Calculated properties

cyclo[CH(O)CHCHCHCH] adsorbed on Ni(111) by RPBE//rev-vdW-DF2 (remark: the same calculation in rev-vdW-DF2 missed its lab check) -> formation energy (gas-phase references: H₂O, CH₄, H₂) 7.54 eV
Ru(PF₃)(ads) on CO-precovered Ru(0001) with a CO areal density of 5.9 × 10^14 cm⁻², supercell area of 1.02 nm² by r²SCAN+rVV10//rev-vdW-DF2 (remark: the same calculation in rev-vdW-DF2 missed its lab check on clean surfaces; a bond is so stretched that an adsorbate may be little more than its pieces; a ligand is bound by another atom than usual) -> ΔE_ads relative to the clean surface (positive = weaker adsorption) 0.50 eV
amorphous InGaZnO₄, O atom (bonded to 2 Ga and 1 Zn at 1.82 to 1.94 Å), quenched sample no. 7, free of defects by HSE06 on r²SCAN geometries (remark: such values missed their lab check; a learned potential made the glass) -> ¹⁷O quadrupolar coupling constant C_Q 3.93 MHz
the aqueous cleavage of the Si-C bond of Si(OH)3-CH2SiH3 (a cluster model of SiC or SiCO) by acid hydrolysis with H3O⁺, 3 further explicit waters, etchant at 1 mol/L, an alternative to the lowest path found, direct path with no adduct by ωB97M-V/C-PCM//B3LYP-D4 (remark: this method missed its lab check; probably too high, as the hydronium must stay beside the bond) -> largest free energy barrier at 25 °C measured from the reactants or any preceding minimum 160.1 kJ/mol
beta-Si3N4 (P63/m), Zr on Si's site, net spin 0 μB at charge 0 and 1 μB at charge -1 by HSE06 + one-dimensional multiphonon theory (remark: such values missed their lab check badly, and real capture can be far faster) -> direct multiphonon electron capture cross-section at 300 K, charge state 0 4.2e-15 cm², direct multiphonon electron capture cross-section at 150 K, charge state 0 4.7e-15 cm², direct multiphonon electron capture cross-section at 450 K, charge state 0 4.5e-15 cm², direct multiphonon rate coefficient for electron capture at T = 300 K into the defect with initial charge q = 0 5.8e-08 cm³/s, apparent activation energy for thermally activated electron capture, from σ_n(T) near 300 K, capture at charge 0 0.00 eV
the gas-phase dissociative electron attachment e⁻ + Si(OH)3 → Si(OH)2 + OH⁻ by r²SCAN-D4//ωB97X-D3(BJ) (remark: not checked against measurements) -> thermochemical onset at 0 K 1.98 eV
a free-standing (010) film of 6 cation layers cut from polar orthorhombic (Pca21) ZrO2, polar axis c, with 1 H2O taken up on each face per 27 Å² cell by r²SCAN+rVV10 (remark: not checked against measurements) -> mean interplanar spacing of cation planes 1 and 2 over both film surfaces, indexed from each surface inwards 2.319 angstrom, mean interplanar spacing of cation planes 2 and 3 over both film surfaces, indexed from each surface inwards 2.710 angstrom, mean interplanar spacing of cation planes 3 and 4 over both film surfaces, indexed from each surface inwards 2.342 angstrom
the reaction C2H5* → C2H4* + H* on Al/Ni-terminated NiAl(110) by harmonic transition-state theory on RPBE//rev-vdW-DF2 -> log10(k_f/s⁻¹) at 200 °C 3.5, log10(k_f/s⁻¹) at 300 °C 5.0, log10(k_f/s⁻¹) at 400 °C 6.1, base-10 logarithm of the per-site reverse rate constant in s⁻¹ at 300 °C and unit coverages 6.8
gas-phase dissociation Hhfac⁻ → CF3C(O)CHC(CF2)OH⁻ + F, parent molecule: hexafluoroacetylacetone (enol) by ωB97M-V//ωB97X-D3(BJ) (remark: not checked against measurements) -> dissociation energy at 0 K 3.74 eV
initially clean Al(110) after adsorption of 13.3 O atoms per nm², reaction O(g) → O(surface), 0.90 nm² supercell by RPBE//r²SCAN+rVV10 (remark: r2SCAN+rVV10 missed its lab check; a rebuilt layer, which a real surface needn't reach) -> mean energy of reaction for building up this coverage from zero -7.15 eV
the D023 Al3Zr(114) / 4 atomic planes of hcp Ru(0001) / D023 Al3Zr(114) junction, listed from the bottom up, matched at 2:18:2 surface cells, strained by up to 3%, close-packed rows parallel, the two leads aligned by RPBE (remark: the same calculation in r2SCAN missed its lab check; an idealized interface; a lower structure may exist) -> W_ad of the Ru/upper Al₃Zr interface 3.64 J m-2
oxygen vacancy near the interface between nitrided SiO₂ and the polar faces of 4H-SiC, 5.5 Å into the amorphous SiO2 from interface 1, the Si face, (0001), of 4H-SiC against nitrided SiO2, at a site bonded to 2 Si, Fermi level at the VBM of 4H-SiC, against O2 molecules by HSE06 hybrid DFT (remark: one site in one model; not checked against measurements) -> ΔE_f, charge state 0 5.77 eV
amorphous In-Ga-Zn oxide (In:Ga:Zn = 1:3:2), O atom (bonded to 1 Ga and 2 Zn; 2.93 Å from the defect) at an O vacancy (charge 0; the missing O was bonded to 2 Ga and 1 Zn; nearest metals Ga at 1.6 Å, Ga at 1.7 Å, Zn at 1.8 Å, Ga at 3.7 Å and Zn at 3.9 Å) by HSE06 on r²SCAN geometries (remark: such values missed their lab check; a learned potential made the glass; the sign means little, as η is near 1) -> ¹⁷O quadrupolar coupling constant C_Q 4.27 MHz
F₂ on hydroxylated m-HfO₂(1̄11) (2.3 terminal OH, 2.3 bridging OH, 2.3 H₂O per nm²), molecular adsorption, coverage 0.76 nm⁻² by ωB97M-V//r²SCAN+rVV10 (remark: not checked against measurements; at best metastable, as a reacted form is lower in r2SCAN+rVV10) -> adsorbate binding energy E_b (more negative = stronger binding) 0.16 eV
aqueous conversion of [CoCl4(OH)]²⁻ (trigonal bipyramidal, quintet) to [CoCl4(OH)(H2O)]²⁻ (octahedral, quintet), stoichiometry completed with H₂O(l) by r²SCAN-D4/SMD//B3LYP-D4 with no outer waters (remark: not checked against measurements) -> standard Gibbs energy difference (products − reactants) at 25 °C 21.7 kJ/mol
layered hexagonal (held flat) AlN with Cr on 41.7% of the cation sites, stress-free, one quasi-random Al28Cr20N48 cell by DFT-LDA (remark: not checked against measurements; an electronic state is unsure; a structure has almost no gap, so the k-mesh may be too coarse; a structure wasn't relaxed in its final electronic state; sensitive to the k-mesh or electronic state) -> relative energy with respect to the wurtzite phase -67.4 meV per formula unit
aqueous conversion of [In(C5H7NO4)(H2O)3]⁺ (distorted octahedral, singlet, ligand bound by 1 amine N and 2 carboxyl O) to [In(C5H7NO4)(H2O)4]⁺ (pentagonal bipyramidal, singlet, ligand bound by 1 amine N and 2 carboxyl O), balanced by liquid water; ligand, in any protonation state: L-glutamate by LC-ωPBE-D3(BJ)/SMD//B3LYP-D4 with no outer waters (remark: not checked against measurements) -> standard Gibbs energy difference (products − reactants) at 25 °C 31.3 kJ/mol
a-InGaZnO (In:Ga:Zn = 3:1:2), In atom (bonded to 5 O at 2.01 to 2.22 Å), quenched sample no. 2, free of defects by r2SCAN meta-GGA (remark: such values missed their lab check, which had only other elements; a learned potential made the glass) -> QCC C_Q for In-115 -262 MHz, quadrupolar asymmetry 0.20
gaseous tetrakis(tert-butoxo)titanium (Ti(OtBu)4), Ti atom (bonded to 4 O), isolated-molecule calculation by r²SCAN on r²SCAN+rVV10 geometries -> ground-state partial charge on Ti from Bader analysis 2.23 e, Bader atomic charge q(Ti) in the core-hole final state, hole charge counted 2.02 e
monoclinic Ga₂O₃, substitutional beryllium on the gallium site, Ga site (4 × O, 1.84–1.87 Å), q = -1 by r2SCAN meta-GGA -> Q_O (Bader, single atom at r = 3.3 Å from the defect centre) -1.29 e, average Bader charge of 3 O atoms 3.4 Å from the defect center -1.30 e, average Bader charge of 2 Ga atoms 3.4 Å from the defect center 1.99 e
CH₂N(a) → CH₂(a) + N(a) on the Si-terminated (110) face of Mo₃Si by rev-vdW-DF2 -> length of the breaking C-N bond in the transition state 1.97 angstrom, transition-state imaginary-mode wavenumber with immobile slab atoms, sign dropped 550 cm⁻¹, transition-state net Bader charge of the adsorbate -1.98 e, change in forward activation energy on including zero-point energy -0.11 eV
germanium solute at the Σ5 (310)[001] coincidence-site-lattice symmetric tilt boundary in bcc molybdenum, 1 solute atom per 0.78 nm² by DFT (PBEsol) (remark: only its sign in r2SCAN was checked against measurements) -> solute-induced change in the work of separation per solute atom in the Rice-Wang model, solute staying where cleavage leaves it (negative = embrittling) -1.50 eV
bond scission of adsorbed SiI(CH₃)₂ that gives Si(CH₃)₂* and I* on copper (111) by harmonic transition-state theory on r²SCAN+rVV10//rev-vdW-DF2 (remark: the same calculation in rev-vdW-DF2 missed its lab check on barriers) -> base-10 logarithm of the per-site reverse rate constant in s⁻¹ at 300 °C and unit coverages 11.1
amorphous SiO2 with 4.1 OH per nm², HfI4 adsorbed on a full inhibitor layer of acetic acid (bound by AcOH + OH* → C2H3O2* + H2O; 3.4 per nm²), less one molecule per cell,, 1.45 nm² cell by rev-vdW-DF2//r²SCAN+rVV10 (remark: not checked against measurements; one patch of a glass that a learned potential made; the slab has a lower form) -> ΔE_ads for the molecularly adsorbed state (negative = stable) -1.11 eV
Al₃Sc (Pm3̄m), Clᵢ migration, HCl and H₂ partial pressures of 1 bar each, dilute-solution approximation, compound formation neglected by RPBE + harmonic transition-state theory on rescaled r²SCAN geometries and vibrations (remark: not checked against measurements) -> log10 permeability in atoms/(m·s) at 100 °C -47.3, log10 permeability in atoms/(m·s) at 400 °C -18.4, log10 permeability in atoms/(m·s) at 800 °C -4.9
an isolated pair of neutral C and Re atoms, lowest electronic state found, spin-unrestricted by scalar-relativistic ωB97M-V (remark: unlike r2SCAN's) -> 2M_S at R = 0.8 Å 1
Al-substituted rutile TiO₂ (16-f.u. supercell, 2 Al_Ti, 1 oxygen vacancy), most stable candidate in the search, -2% biaxially strained (101) layer with P1 symmetry, rutile prototype axes by DFT (PBEsol) (remark: the same calculation in r2SCAN+rVV10 missed its lab check; the rutile cell can't hold a distortion that may lower it; for one orientation of the dopants; the cell is polar, so this may be a frozen ferroelectric's response; r2SCAN+rVV10 missed a lab check of how strain shifts anatase's soft mode; undoped rutile TiO2 comes out much too soft) -> frequency of the soft mode polarized along a 42 cm⁻¹, frequency of the soft mode polarized along b 54 cm⁻¹, polar soft-mode frequency ω_SM along c 42 cm⁻¹, relative weight of the soft mode in the phonon part of the permittivity (E ∥ a) 0.20, Δε_soft/ε_ion along b 0.13, relative contribution of the soft mode to the lattice dielectric constant along c 0.89
Pca2₁ HfO₂ with Y on 6.25% and Ta on 6.25% of the cation sites, film orientation (001), biaxial strain +2%, alloy model: one Hf₂₈Y₂Ta₂O₆₄ SQS, domain state: single, tensor axes: 1 = long axis, 3 = P direction from the fluorite reference by DFT (PBEsol) (remark: not checked against measurements) -> stiffness coefficient C44 84 GPa, stiffness coefficient C55 68 GPa, stiffness coefficient C66 105 GPa
Rh(111) with a terrace Cl density of 4.0 per nm², etch step *RhCl + *Cl → RhCl2(g) (the Rh is an adatom, and takes Cl from the terrace), 0.99 nm² supercell by RPBE//r²SCAN+rVV10 (remark: not checked against measurements; its electronic state is in doubt; r2SCAN+rVV10's magnetism here may be an artefact; the open-shell product is less sure) -> ΔE_rxn (to separated products) 2.10 eV, energy of the desorbed gaseous product relative to its adsorbed state 2.40 eV, product desorption energy, starting from its lowest-energy adsorption mode found 2.64 eV
dissociation of adsorbed CHOH into adsorbed CH and OH on the Si-terminated NbSi₂(101̄2) surface by rev-vdW-DF2 (remark: this method missed its lab check; the surface itself rearranges) -> activation energy from the adsorbed reactant 0.57 eV
amorphous Ga-Zn-O (Ga:Zn = 1:5) containing one interstitial O₂ molecule, at a site beside a void where it rests at charge 0 as a triplet O2 molecule, with O bonded to Zn at 2.29 Å, and O bonded to Zn at 2.44 Å, Fermi level at the conduction band minimum, against O2 gas by HSE06 hybrid DFT (remark: a learned potential made the glass; not checked against measurements, and a related check on crystals missed; without dispersion; one site in one model) -> ΔE_f (charge 0) 1.34 eV, ΔE_f (charge -1) 0.48 eV
the gas-phase protolysis SiH2Cl2 + CH3CH(CH3)OH → SiH2ClOCH(CH3)2 + HCl by transition-state theory with Eckart tunneling on ωB97M-V//ωB97X-D3(BJ) (remark: this method missed its lab check on rates) -> log10 of the fraction of collisions leading to reaction at 100 °C (high-pressure limit) -9.9, log10 of the fraction of collisions leading to reaction at 200 °C (high-pressure limit) -9.1, log10 of the fraction of collisions leading to reaction at 300 °C (high-pressure limit) -8.6, log10 of the fraction of collisions leading to reaction at 400 °C (high-pressure limit) -8.2